Calculated properties

Al₂Se₃ (dialuminum triselenide) (Pna2₁, orthorhombic), uniaxially strained by +0.8% along [100] by r2SCAN → hole eff. mass (directional harmonic avg.) 0.395 m0, E_strain 0.374 meV per atom, longitudinal stress in uniaxial tension (+) or compression (−) 0.732 GPa
ordered ZnS₀.₅Se₀.₅ (R3m, rhombohedral), under an applied pressure of 4.5 GPa by GLLB-SC → hole eff. mass (directional harmonic avg.) 0.336 m0
Ba4Sb2S (I4/mmm) by LDA → hole eff. mass (directional harmonic avg.) 0.517 m0
SnSi5N8 (Pm), +2.25% shear strain between [010] and [001] by r2SCAN → hole eff. mass (directional harmonic avg.) 1.220 m0, median photon energy of the optical transitions 9.905 eV, E_strain 1.638 meV per atom, shear stress 2.052 GPa
Pb₃CdTe₄ (Amm2, orthorhombic) by LDA (remark: doubtful) → hole eff. mass (directional harmonic avg.) 0.166 m0
Al₅InP₂As₄ (P3m1, trigonal) by revTPSS → hole eff. mass (directional harmonic avg.) 0.289 m0, median photon energy of the optical transitions 4.465 eV
monoclinic zirconium(IV) oxide (P2₁/c, monoclinic), applied [010]–[100] shear of +1.5% by LAK (remark: doubtful) → hole eff. mass (directional harmonic avg.) 2.575 m0
NaLiV2Se3S (C2/m), +3% biaxial strain in the (001) plane by PBEsol (remark: doubtful: the gap is so narrow that the bands may be inverted) → hole eff. mass (directional harmonic avg.) 1.227 m0